Calculated properties

Q: What does LAK give for intermetallic Hf₂In₅ (No. 127) (DFT-r2SCAN optimised crystal structure)?
A: The a-axis ρ₀λ figure of merit in the constant-mean-free-path approximation is 45.8 ×10⁻¹⁶ Ω m², the ρλ along the c axis at constant λ is 10.6 ×10⁻¹⁶ Ω m² and the product of bulk resistivity and electron mean free path ρ0λ (constant λ, conductivity averaged over directions) is 21.7 ×10⁻¹⁶ Ω m².

Task: estimate the PBE0-D3(BJ) result for the gas-phase reaction NiI2 + SiH4 → NiHI + SiH3I (remark: not checked against measurements; the saddle lies below the separated products; oxidative addition wasn't searched).
Answer: one-step enthalpic barrier at 298 K, measured from the isolated reactants 56.2 kJ/mol and single-step activation entropy from isolated reactants at T = 298 K, p = 1 bar -111 J/(mol K)

Q: What does RPBE at r²SCAN's lattice give for Sn at a substitutional site paired with interstitial N in elemental silicon (Si) (defect charge 0, Cs point symmetry)?
A: The average distance between the defect N and its 3 neighbouring Si atoms in a supercell of 64 lattice sites sampled at a single k-point is 1.755 Å.

Task: estimate the transition-state theory on r²SCAN-D4//PBE0-D3(BJ) with Lindemann falloff result for the gas-phase reaction SiF(CH3)3 → SiF(CH2)(CH3) + CH4 (remark: the same calculation in ωB97M-V missed its lab check on main-group rates).
Answer: log10 k (s⁻¹) at 300 °C in 100 Pa N₂ -18.4

Q: What does HSE06+rVV10 on r²SCAN+rVV10 geometries give for lone vanadium atom on a free-standing one-layer InSe membrane with one missing Se atom in the top face (remark: not checked against measurements; leaving the opening costs more)?
A: The penetration barrier through the sheet from the most stable site is 1.63 eV.

Task: estimate the CCSD(T)//ωB97X-D3(BJ) result for the gas-phase dissociation GaMe2F → GaMe2 + F (remark: not checked against measurements).
Answer: BDE(0 K) 5.90 eV

Task: estimate the transition-state theory on rev-vdW-DF2//r²SCAN+rVV10 result for bis(ethylcyclopentadienyl)ruthenium adsorbed on a full inhibitor layer of hexafluoroacetylacetone (enol) (bound by Hhfac → C5HO2F6* + ½ H2; 2.8 per nm²), less one molecule per cell, on bare TiN(100) (1.78 nm² cell, gas at 10 Pa) (remark: not checked against measurements; its electronic state is in doubt; with estimated vibrations).
Answer: log10 of the equilibrium fractional coverage by the intact molecule at 250 °C, ignoring reactions -10.3

Q: What does r2SCAN meta-GGA give for a Zn atom (bonded to 5 O at 1.96 to 2.31 Å) in amorphous In-Ga-Zn oxide (In:Ga:Zn = 2:1:1) (defect-free, quenched sample 7) (remark: such values missed their lab check; a learned potential made the glass)?
A: The ⁶⁷Zn NMR quadrupolar coupling parameter C_Q is -21.5 MHz and the quadrupolar asymmetry is 0.57.

Q: What does rev-vdW-DF2 give for the reaction Ti(N(CH3)2)2Cl2* + Al(CH3)2Cl* → Ti(N(CH3)2)2Cl* + Al(CH3)2Cl2* on Al-terminated γ-TiAl(110) (remark: this method puts whole depositions too far uphill)?
A: The energy of reaction with all species adsorbed separately is 0.28 eV.

Task: estimate the PBEsol on HSE06 geometries result for Sn on Hf's site in monoclinic HfO2 (P21/c) (charge -1, spin 1/2, about C1 symmetry, nucleus: O with 3 Hf at 2.11 to 2.20 Å and 1 Sn at 2.37 Å, 2.37 Å from the atom with the most spin) (remark: this charge is never the stable one).
Answer: ¹⁷O hyperfine coupling (Axx + Ayy + Azz)/3 -41.4 MHz, ¹⁷O anisotropic HFCC A_aniso (A∥ = A_iso + 2A_aniso) -6.69 MHz, ¹⁷O quadrupole coupling constant -0.90 MHz and net unpaired spin inside the atomic Voronoi polyhedron 0.059 electrons

Q: What does r2SCAN meta-GGA give for an In atom (with a share of the trapped electrons; neighbours O at 2.10, 2.14, 2.33 and 2.48 Å; nearest metal Zn at 2.66 Å; 2.98 Å from the defect) at interstitial H (charge -1; as a hydroxyl; nearest metals Zn at 2.5 Å, In at 2.6 Å, Zn at 2.6 Å, In at 3.0 Å and Zn at 3.0 Å) in a-InGaZnO₄ (low density, 4.75 g/cc) (remark: such values missed their lab check, which had only other elements; a learned potential made the glass; it may ionize in a larger cell; metals trap two of the electrons, and in HSE06 such forms are almost never as stable as charge +1)?
A: The QCC C_Q for In-115 is -323 MHz and the quadrupolar asymmetry is 0.62.

Task: estimate the LAK on r²SCAN geometries result for an O atom (bonded to 2 In, 1 Ga and 1 Zn; 3.89 Å from the defect) at an O vacancy holding one H (charge +1; as H on metal; the missing O was bonded to 1 Ga and 2 Zn; nearest metals Zn at 1.9 Å, Ga at 1.9 Å, Zn at 2.3 Å, Zn at 3.5 Å and In at 3.6 Å) in amorphous 1:1:4 indium-gallium-zinc oxide (remark: such values missed their lab check; a learned potential made the glass).
Answer: C_Q (e²qQ/h) of ¹⁷O 3.58 MHz

Q: What does PBEsol + Boltzmann transport with a constant mean free path give for delta′-niobium(III) nitride (DFT-r2SCAN optimised crystal structure) (remark: the same calculation in r2SCAN missed its lab check)?
A: The effective carrier density derived from the magnitude of the averaged Hall coefficient at 295 K is 1.62 ×10²² cm⁻³ and the carrier Hall mobility normalised to a mean free path of 1 nm at 295 K is 1.76 cm² V⁻¹ s⁻¹.

Q: What does transition-state theory on rev-vdW-DF2//r²SCAN+rVV10 give for the reaction NH3(g) → NH2* + H* (dissociative adsorption) at the two atoms of one dimer (bare Ge and bare Ge) on otherwise hydrogen-covered silicon (001)-(2×1) surface (2.36 nm² surface cell) (remark: r2SCAN+rVV10 missed its lab check on barriers)?
A: The log10 of the surface reaction rate constant in s⁻¹, starting from the adsorbed state, at 800 °C is 7.1 and the log10 of the surface reaction rate constant in s⁻¹, starting from the adsorbed state, at 1000 °C is 7.9.

Task: estimate the DD-PBE0 on HSE06 geometries result for a Mn-for-Ga substitution in beta-gallium sesquioxide (No. 12) (charge 0, spin 2, on the Ga site with 6 O at a mean 2.00 Å, about C1 symmetry, nucleus: O with 2 Ga at 1.81 to 1.90 Å and 1 Mn at 2.07 Å, 2.07 Å from the atom with the most spin).
Answer: ¹⁷O hyperfine coupling (Axx + Ayy + Azz)/3 -16.0 MHz, ¹⁷O anisotropic HFCC A_aniso (A∥ = A_iso + 2A_aniso) -2.41 MHz and net unpaired spin inside the atomic Voronoi polyhedron 0.084 electrons

Task: estimate the rev-vdW-DF2 on r²SCAN+rVV10 geometries result for one Li atom on free-standing monolayer 1T-PtS2 with two S vacancies, one in each face and as close as they can be (remark: not checked against measurements; the empty opening is metastable).
Answer: out-of-plane migration barrier through the layer from the landing site 1.48 eV

Task: estimate the ωB97M-V with measured sublimation enthalpies and rev-vdW-DF2's formation energy of the solid result for the reaction 1/2 [NiCl2]2(g) + 3 SiH4(g) → NiSi2(s) + SiCl2(g) + 6 H2(g) (remark: this method missed its lab check).
Answer: reaction enthalpy ΔH at T = 298 K -2.06 eV

Task: estimate the RPBE//r²SCAN+rVV10 result for the etch step *Ta + *OH + HF(g) → *Ta-F + H2O(g) (HF turning OH into H2O) on a-Ta₂O₅ with 4.7 surface OH sites per nm² (at a site with one Ta that starts bonded to O at 1.88, O at 1.93, O at 1.98, O at 2.01, O at 2.02 and O at 2.14 Å, 1.27 nm² cell) (remark: not checked against measurements; a better way to the gas may need less; a higher saddle may lie on the way; one patch of a glass that a learned potential made; the saddle covers only a later part of the step; the surface is metastable, as it has a lower form).
Answer: effective barrier (largest energy rise from an earlier to a later state along the pathway, including desorption) 0.98 eV

Q: What does r²SCAN ΔSCF on r²SCAN+rVV10 geometries give for a C atom (bonded to 3 H and Al; one of 2 alike) of intact adsorbed AlMe2F on adsorbate-free Cu (111) facet (surface coverage 1.14 nm⁻²) (remark: not checked against measurements)?
A: The core-level C 1s binding-energy shift (relative to C bonded to 3 H and Al in gaseous AlMe2F, after adding the adsorbate-free surface's work function) is -2.31 eV, the initial-state part of the C 1s shift (relative to C bonded to 3 H and Al in gaseous AlMe2F, after adding the adsorbate-free surface's work function) is 0.09 eV and the final-state (screening) part of the C 1s shift (relative to C bonded to 3 H and Al in gaseous AlMe2F, after adding the adsorbate-free surface's work function) is -2.40 eV.

Task: estimate the HSE06 on r²SCAN+rVV10 geometries result for a free-standing (101) slab of tetragonal (P42/nmc) ZrO₂ with 3 cation layers (4 oxygen per 45 Å² of each face exchanged for 2 fluorine apiece, indices for lattice parameters 3.6, 3.6 and 5.2 Å) (remark: this method missed its lab check; it may have no barrier to the lower form; only metastable; the k-mesh can miss a band edge).
Answer: IE from the bulk valence band edge (two-face mean) 11.19 eV

Task: estimate the r²SCAN+rVV10//rev-vdW-DF2 result for SiO on the Mo/Si-terminated (110) surface of tetragonal MoSi₂ (remark: the same calculation in rev-vdW-DF2 missed its lab check).
Answer: adsorption energy (negative values indicate binding) -2.69 eV and formation energy relative to H₂O(g), SiH₄(g) and H₂(g) -0.93 eV

Task: estimate the ωB97M-V//ωB97X-D3(BJ) result for loss of F⁺ from gas-phase IrF(NH₂)⁺ leaving neutral Ir(NH₂) (remark: not checked against measurements).
Answer: ΔE_diss(0 K) 13.07 eV

Task: estimate the ωB97M-V//r²SCAN+rVV10 result for MoOCl₄/α-cristobalite SiO₂(101), single-silanol density 4.9 nm⁻² (0.61 intact molecules per nm²) (remark: the same calculation in r2SCAN+rVV10 missed its lab check).
Answer: E_ads (negative for stable adsorption) -0.97 eV

Task: estimate the HISS result for Cl interstitial in amorphous In-Ga-Zn-O (In:Ga:Zn = 3:1:1) (site average, EF at the conduction-band edge, referenced to ½Cl₂) (remark: a learned potential made the glass; not checked against measurements).
Answer: formation energy in charge state -1 -1.03 eV

Task: estimate the HSE06-D3(BJ)//r²SCAN+rVV10 result for the reaction O-H* + Mo(PhEt)2 → O-Mo(PhEt)(PhEt·H)* (Mo(PhEt)2 = bis(ethylbenzene)molybdenum) at a full inhibitor layer of acetic acid (bound by AcOH + OH* → C2H3O2* + H2O; 5.4 per nm²) on amorphous Al₂O₃ film surface with an areal OH density of 7.2/nm² (1.11 nm² supercell) (remark: not checked against measurements; an unconfirmed saddle; one patch of a glass that a learned potential made; the reference layer relaxed to a lower form; the slab has a lower form).
Answer: ETS relative to the separated reactants 4.49 eV, transition-state energy relative to the adsorbed state 5.29 eV and TS energy on the inhibited surface relative to that on the uninhibited surface, each at its best site 4.14 eV

Task: estimate the transition-state theory on r²SCAN+rVV10 result for the reaction [C6H17N2Si]* + Hf(MeCp)2Me(OMe) → Me* + [C6H17N2Si]Hf(MeCp)2(OMe)* (Hf(MeCp)2Me(OMe) = methoxo(methyl)bis(methylcyclopentadienyl)hafnium) at a full inhibitor layer of bis(dimethylamino)dimethylsilane (bound by SiMe2(NMe2)2 → SiC6H17N2* + ½ H2; 1.9 per nm²) on bare (0001) face of ruthenium (1.57 nm² supercell, gas pressure 10 Pa) (remark: not checked against measurements; an unconfirmed saddle; the product can fall back, so it assumes a further step that takes 1 s; with estimated vibrations).
Answer: log10 of the net rate per site in s⁻¹ at 150 °C, ignoring competing reactions -20.7, log10 of the net rate per site in s⁻¹ at 250 °C, ignoring competing reactions -20.2 and log10 of the net rate per site in s⁻¹ at 350 °C, ignoring competing reactions -19.8

Task: estimate the DFT (PBEsol) result for Sr-substituted m-phase Hf₀.₅Zr₀.₅O₂ (P21/c) with a Sr cation fraction of 6.25% and a compensating O-vacancy fraction of 3.12% (relaxed lattice parameters and positions (zero stress), one Hf₁₅Zr₁₅Sr₂O₆₂ SQS, no configurational averaging).
Answer: one third of the trace of the static dielectric tensor at fixed strain 19.5, lowest principal static dielectric constant at constant strain 16.3, middle principal static relative permittivity at fixed strain 20.7 and largest principal static εr at constant strain 21.5

Q: What does PBE0-D3(BJ)//ωB97X-D3(BJ) give for the gas-phase ion-pair formation e⁻ + Hdmamp → (CH3)2NCH2C(CH3)2⁺ (rearranged) + OH⁻ + e⁻ (parent molecule: 1-dimethylamino-2-methyl-2-propanol) (remark: not checked against measurements)?
A: The thermodynamic energy threshold E_thr at 0 K is 7.76 eV.

Q: What does CCSD(T)//ωB97X-D3(BJ) give for the gas-phase dissociative electron attachment e⁻ + PH(SiH3) → P(SiH3) + H⁻ (remark: not checked against measurements)?
A: The thermodynamic energy threshold E_thr at 0 K is 2.50 eV.

Task: estimate the r²SCAN+rVV10 result for the sulfur vacancy (V_S) close to the interface of single-layer MoS₂ with h-BN (monolayer MoS₂ side of interface 2, 1.5 Å in, site with 3 Mo neighbours) (remark: one site in one model; shallow levels aren't counted; includes a wider rearrangement of the stack; a broken-symmetry spin state).
Answer: stable charge state with the Fermi level at the VBM of monolayer MoS₂ 0.00 e and energetically favored charge state for a Fermi energy at the bottom of the conduction band of single-layer MoS₂ -1 e

Task: estimate the PBEsol on HSE06 geometries result for the mean line of the regular Si atoms inside the amorphous SiO2 in a stack of SiO₂/4H-SiC stack with (0001) and (000-1) interfaces (remark: one small model of the interface; the frozen core made Si's shifts 12% too large in test molecules).
Answer: 1σ site-to-site variation in initial-state ΔBE(Si 2p) 0.21 eV

Q: What does HISS give for a threefold-coordinated Si atom (Si_3≡Si•) near the interface of HfO₂/SiO₂ on Si(001) (0.6 Å into the Si from interface 4, the lower (001) face of Si against SiO2, total charge 0, reaction: Si-H + H2O → Si-OH + H2) (remark: one path at one site in one model; an end point may not be fully relaxed; the path dips below its start; the products have a lower arrangement; not checked against measurements)?
A: The energy difference between final and initial states, E_f − Ei is -0.09 eV.